Computed values

## single C adatom on uncoated ZrN(100)
rev-vdW-DF2 results
remark: not checked against measurements; the program warned about an electronic state
Ead, free-atom reference (negative for exothermic adsorption): -6.233 eV

## ZnF* + * → Zn* + F* on Pt(111), with * a surface site
optB88-vdW//rev-vdW-DF2 results
remark: this method puts whole depositions too far uphill
reaction energy with each species adsorbed separately: 1.18 eV

## amorphous ternary oxide containing indium and zinc in a mole ratio of 1 to 5, H atom (neighbours Zn at 1.74 Å (which has 3 O), In at 2.27 Å (5 O); nearest O at 2.75 and 2.96 Å) at an O vacancy holding one H (charge -1; as H on metal; the missing O was bonded to 1 In and 3 Zn; nearest metals Zn at 1.9 Å, Zn at 2.0 Å, Zn at 2.1 Å, In at 2.6 Å and Zn at 3.1 Å)
DFT (r2SCAN) results
remark: such values missed their lab check, which had only other elements; a learned potential made the glass; metals trap two of the electrons, and in HSE06 such forms are almost never as stable as charge +1
nuclear quadrupole coupling constant C_Q of ²H: 0.034 MHz
quadrupole asymmetry parameter η: 0.22

## 2H-MoTe₂, Li dopant on a Mo site
hybrid DFT (HSE06) results
ZPL (e⁻ capture at q = 0): 0.89 eV
reorganization energy for electron capture by the q = 0 defect: 0.10 eV
mean phonon energy Eph for capture of an electron by the 0 charge state: 18 meV
lower bound on the HR factor for electron capture at charge 0: 5.7
classical barrier for electron capture by multiphonon emission at a center of charge 0: 1.52 eV
peak photon energy emitted if electron capture by the 0 charge state is radiative: 0.79 eV

## periclase (MgO), H–Na complex (Hᵢ–Na_Mg), charge -1, spin 1/2, about C3v symmetry
r2SCAN on HSE06 geometries results
remark: this charge is never the stable one
total spin population on the H atoms: 0.52 electrons
total spin population on the Mg atoms: 0.02 electrons
total spin population on the Na atoms: 0.00 electrons
total spin population on the O atoms: 0.45 electrons

## amorphous SiO₂ with one OH group per six Si atoms (Si₃₆O₇₅H₆ model), reaction Si-OH + CH3OH → Si-OCH3 + H2O of one molecule with one Si-OH bond, at one 1.61 Å bond picked as typical, with the attacked Si bonded to 4 O, and the leaving O to 1 H and 1 Si at an angle of 127° to the bond
PBE0-D3(BJ) on r2SCAN+rVV10 geometries results
remark: the glass is a bond-switching model
computed Γ-point band gap of the cell before the molecule is introduced: 8.20 eV
computed zone-center band gap of the supercell with the intact molecule next to the reaction site: 6.86 eV
computed Eg (supercell, Γ, product state): 7.28 eV

## CO adsorbed on clean tetragonal W₂N(001) (β-Mo₂N type), coverage 0.68 per nm², intact
r2SCAN+rVV10 results
remark: this method missed its lab check; the surface is metastable, as it has a lower form
energy of adsorption, negative when adsorption is favorable: -2.16 eV

## Ge(100)-(2×1), with one H on each dimer atom, adsorbed product of the step Ge-H* + ZrCp(NMe2)3 → Ge-Zr(C5H5)(NMe2)2* + HNMe2, coverage 0.78 per nm²
r2SCAN on r2SCAN+rVV10 geometries results
remark: the product may have lower forms
vacuum level with the adsorbate relative to that of the adsorbate-free surface: -0.86 eV

## cubic In₂O₃, Zn–Al complex (Zn_In–Al_In), charge 0, spin 1/2, on the In site with 6 O at a mean 2.18 Å and the In site with 6 O at a mean 2.19 Å, about C1 symmetry, nucleus: In with 6 O at 2.11 to 2.28 Å, 4.69 Å from the atom with the most spin
hybrid DFT (HSE06) results
remark: a lower, rearranged state exists
e²Qq/h of ¹¹⁵In: -162 MHz
η: 0.61
Voronoi atomic spin population ρ: 0.001 electrons
l = 0 projected spin population in the atom's PAW sphere: -0.001 electrons
p-projected spin magnetization within the atom's PAW sphere: 0.001 electrons
d-orbital spin population in the atom's PAW sphere: 0.002 electrons

## bare Mo(110), surface Mo atom (bonded to 10 Mo, and to O of the adsorbate; 0.1 Å above the adsorbate-free surface's top heavy atom) beside reacted WOCl4 (split into Cl3OW (on Mo) and Cl (on Mo)), coverage 0.89 per nm²
PBEsol ΔSCF on r2SCAN+rVV10 geometries results
remark: its lab check passed, but had no case like this; other products may be lower
Mo 3d5/2 BE (vs. EF, one-point calibration to experiment): 227.92 eV
Mo 3d5/2 binding energy shift relative to the substrate peak: 0.02 eV

## amorphous indium gallium zinc oxide with an atomic ratio of In:Ga:Zn = 5:1:3, O atom (bonded to 3 In and 1 Zn; to 2 In and 2 Zn without the defect; 2.19 Å from the defect) at an O vacancy (charge +2; the missing O was bonded to 2 In and 2 Zn; nearest metals In at 2.1 Å, Zn at 2.2 Å, In at 2.6 Å, Zn at 2.8 Å and In at 3.4 Å)
DFT (r2SCAN) results
remark: not checked against measurements; a learned potential made the glass; without the cell's charged background, about 0.2 eV higher per unit of positive charge; with the core hole its sign may differ
initial-state chemical shift of the O 1s binding energy from its mean in the defect-free film: 0.48 eV
initial-state O 1s core-level shift (CLS) from the same atom's binding energy in the pristine structure: 0.23 eV

## the aqueous cleavage of the Si-Si bond of SiF3-SiH2BH3⁻ (a cluster model of boron-doped silicon) by OH⁻, 3 further explicit waters, etchant at 1 mol/L, associative path
r2SCAN-D4/SMD//B3LYP-D4 results
remark: this method missed its lab check; the change with temperature is unreliable; continuum solvation is poor at so high a charge
decadic logarithm of the Eyring–Polanyi rate per bond in s⁻¹ at 80 °C with etchant at 1 mol dm⁻³: -4.2

## the reaction Ni(CH2CHCH2)(Cp)* → Ni(CH2CHCH2)* + (Cp)* on Ni/Si-terminated NiSi(111) precovered with 2.6 H per nm², 1.16 nm² cell
harmonic transition-state theory on optB88-vdW//rev-vdW-DF2 results
remark: the same calculation in rev-vdW-DF2 missed its lab check on clean surfaces' barriers; the layer rearranges into a higher form than its reference, and a lower one may exist; the barrier may be too high, as the path starts above the reactants' lowest state; DFT didn't follow the whole path; may be too fast, as any rise to the separated fragments isn't counted
log10 of the forward rate constant in s⁻¹ at 200 °C: 7.0
log10 of the forward rate constant in s⁻¹ at 300 °C: 8.1
log10 of the forward rate constant in s⁻¹ at 400 °C: 8.9

## ordered Hf₀.₅Zr₀.₅O₂ (#7), vacancy–Y complex (V_O–Y_Zr), on the O site with 1 Hf + 2 Zr neighbours at a mean 2.11 Å, net spin 1 μB at charge 0 and 0 μB at charge -1, in a metastable form at charge -1
DFT (r2SCAN) results
remark: the pair isn't bound at some charges; such energies were too low in their lab check
optical ionization energy (vertical) for electron detrapping from charge -1: 1.63 eV

## the reaction Co(CO)4* + O* → Co(CO)3* + CO2* on Co(0001)
optB88-vdW//rev-vdW-DF2 results
remark: this method puts whole depositions too far uphill; a ligand is bound by another atom than usual
reaction energy with each species adsorbed separately: 1.00 eV

## reaction Al(N(CH₃)₂)2(EtCp)* → Al(N(CH₃)₂)2* + (EtCp)* on Al-terminated RuAl(100)
r2SCAN+rVV10//rev-vdW-DF2 results
remark: the same calculation in rev-vdW-DF2 missed its lab check; an adsorbate's ring lies on the surface, and has nearly left its metal
forward barrier Ea,fwd, referenced to the adsorbed reactant: 0.63 eV

## near-interfacial O_i defect in an a-Al₂O₃/a-In₃GaZn₂O₈ stack, 2.4 Å into the amorphous In3GaZn2O8 from interface 1, bonded to 2 Ga + 1 O at charge +2, bonded to 2 Ga + 1 Zn at charge -2
hybrid DFT (HSE06) results
remark: one site in one model; its depth differs with its charge; this method missed its lab check
isotropic O-17 hyperfine coupling constant of the atom with the largest spin density, charge state -1: -72.7 MHz

## diffusion of Mo along the (112̄3)[11̄00] symmetric tilt GB in hcp Ru
DFT (r2SCAN) results
remark: this method missed its lab check
migration energy of the Mo–vacancy pair on Ru sites along [11̄00]: 1.31 eV
migration energy of the Mo–vacancy pair on Ru sites along [112̄2̄]: 1.31 eV
Em(Mo_i) along [11̄00], interstitial or interstitialcy: 1.01 eV

## a-Al₂O₃ (7.2 OH/nm²), C atom (in C12H31MoN4; bonded to 3 H and N; C-N 1.47 Å) of reacted Mo(NtBu)2(NMe2)2 (turned into C12H31MoN4 (with H from the slab, on O)), coverage 0.45 per nm²
PBEsol ΔSCF on r2SCAN+rVV10 geometries results
remark: its lab check passed, but had no case like this; one small patch, and a learned potential made the glass; the surface is metastable, as it has a lower form; other products may be lower
C 1s core-level binding energy (CLBE, from the surface's pre-adsorption vacuum level, aligned to one measured peak): 291.43 eV

## bare Si(100), with buckled dimers (p(2×2)), I atom (bonded to Ti, and to Si of the surface; one of 3 alike) of intact adsorbed TiI4, coverage 0.85 per nm²
HSE06 ΔSCF on r2SCAN+rVV10 geometries results
remark: not checked against measurements; at best metastable, as a reacted form is lower; less sure, as electrons probably drifted into a level that the hole pulls down
core-level I 3d5/2 binding-energy shift (relative to I bonded to Ti in gaseous titanium tetraiodide): -1.05 eV

## amorphous ternary oxide containing gallium and zinc in a mole ratio of 2 to 1, Ga atom (bonded to 5 O; 3.12 Å from the defect) at an O vacancy holding two H (charge 0; as two H on metals; the missing O was bonded to 2 Ga and 1 Zn; nearest metals Ga at 1.7 Å, Ga at 1.9 Å, Zn at 2.0 Å, Zn at 3.0 Å and Ga at 3.1 Å)
LAK on r2SCAN geometries results
remark: such values missed their lab check; a learned potential made the glass
⁷¹Ga quadrupolar coupling constant C_Q: 19.9 MHz

## amorphous ternary oxide containing gallium and zinc in a mole ratio of 1 to 5, O atom (bonded to 1 Ga and 2 Zn; to 1 Ga and 3 Zn without the defect; 3.54 Å from the defect) at an O vacancy (charge +2; the missing O was bonded to 4 Zn; nearest metals Zn at 1.6 Å, Zn at 1.9 Å, Zn at 2.2 Å, Zn at 2.5 Å and Zn at 3.1 Å)
DFT (r2SCAN) results
remark: such values missed their lab check; a learned potential made the glass; includes a lasting rearrangement of the glass
¹⁷O NMR quadrupolar coupling parameter C_Q: 3.98 MHz
quadrupole asymmetry parameter η: 0.20

## bare GaN(10-10), etch step *Ga + *NH2 + HBr(g) → *Ga-Br + NH3(g) (HBr turning NH2 into NH3; once the site has reacted with 2 HBr), 0.99 nm² cell
r2SCAN+rVV10 results
highest occupied level of the slab relative to the vacuum level before reaction: -6.61 eV
slab LUMO energy vs. vacuum before the reaction step: -4.57 eV
highest occupied energy level of the slab relative to vacuum after the reaction step and removal of any gaseous product: -6.52 eV
lowest unoccupied energy level of the slab relative to vacuum after the reaction step and removal of any gaseous product: -4.63 eV

## HfO₂/Si(001), Si atom (bonded to 3 Si at 2.31 to 2.36 Å and 1 Sb at 2.62 Å; bonded to the added Sb; 2.0 Å into the Si from the interface) at a Si dangling bond (backed by two Si and one O) with Sb in place of the Si (charge 0; 0.1 Å into the Si from the interface) in a stack
HSE06 ΔSCF results
remark: atoms' shifts narrowly missed their lab check; one small model of the interface; the frozen core made Si's shifts 12% too large in test molecules
EB(Si 2p, with defect) − EB(Si 2p, same atom without defect): 0.13 eV

## reaction of H₃PO₄ with Al(OH)₂(H₂O)–SbH₂ (model compound for AlSb) that cleaves the Al–Sb linkage in aqueous solution, 3 further explicit waters, etchant at 1 mol/L, a path on which the metal first binds the new group
PBE0-D3(BJ)/SMD//B3LYP-D4 results
remark: this method missed its lab check; includes the metal's uptake of water; the metal may hold too few waters
free energy of the product complex with respect to the isolated reactants at 25 °C: -93.2 kJ mol⁻¹

## gas-phase abstraction Ru(p-cymene)(1,3-cyclohexadiene) + OH → Ru(cyclo[C(CH(CH₂)(CH₃))CHCHC(CH₃)CHCH])(1,3-cyclohexadiene) + H₂O, chd: 1,3-cyclohexadiene, cymene: p-cymene
ωB97X-D3(BJ) results
S(TS) − S(separated reactants) at 298 K and 1 bar on the doublet spin surface: -139.8 J/(mol K)
zero-point energy correction to the activation enthalpy from separated reactants (doublet pathway): -5.8 kJ mol⁻¹

## bcc W Σ9 (114)[11̄0] symmetric tilt grain boundary, Si diffusion
RPBE results
remark: the same calculation in r2SCAN missed its lab check
diffusion activation energy along [11̄0], including any defect formation: 1.90 eV

## hexagonal Ti₂AlN (#194), Bi diffusion by exchange with a vacancy, on Al's site, paired with a vacancy of Al
optB86b-vdW on r2SCAN geometries results
remark: the same calculation in r2SCAN missed its lab check; diffusion in real samples may be far faster
Ea for diffusion, equilibrium cv, vs. bulk Al: 3.42 eV

## monoclinic HfO₂, Ca–C complex (Ca_Hf–C_O), charge +2, on the O site with 3 Hf at 2.04 to 2.14 Å, atom: C with 2 O at 1.30 to 1.34 Å, 3 Hf at 2.45 to 2.78 Å and 1 Ca at 2.52 Å, part of the defect
DFT (r2SCAN) results
ground-state partial charge on carbon from Bader analysis: 1.07 e

## first transition state in the aqueous oxidation of the Si-Ge bond of SiH(OH)2-GeH3 (a cluster model of SiGe) by H2O2 with HF, 3 further explicit waters, etchant at 1 mol/L, its parts already together, multistep oxidation; at this point: Si-O forms and H transfer
ωB97M-V/SMD//B3LYP-D4 results
Si–Ge(leaving group) Wiberg bond index: 0.91
q_IAO(central Si): 1.23 e
net atomic charge of the leaving Ge from IAO population analysis: 0.15 e
Si-O Wiberg bond order (forming bond): 0.32

## GaF₃(011̄2) with an extra GaF₃ formula unit, reaction Ga* + 3 F* + PMe3(g) → GaF3(PMe3)(g) at the added Ga atom (originally bonded to 6 F), 2.01 nm² cell
HSE06-D3(BJ)//r2SCAN+rVV10 results
remark: not checked against measurements
energy change of the overall reaction per etched atom: 0.70 eV

## acid hydrolysis of the Si–N bond in the silicon nitride cluster model Si(OH)₃-NHSiH₃ by H₃O⁺ in aqueous solution, 2 further explicit waters, etchant at 1 mol/L, associative path
ωB97M-V/SMD//B3LYP-D4 results
remark: this method missed its lab check; ωB97M-V's Si-N barriers are far below those from measured etch rates
electronic part (gas phase) of the Gibbs activation barrier at 25 °C: -69.8 kJ mol⁻¹
solvation part of ΔG_act (continuum model, T = 25 °C): 41.2 kJ mol⁻¹
ΔZPVE term in ΔG‡ (25 °C): 11.4 kJ mol⁻¹
thermal enthalpy contribution to the Gibbs free energy of activation at 25 °C: -3.1 kJ mol⁻¹
entropic component of the activation free energy (−TΔS, 25 °C): 54.6 kJ mol⁻¹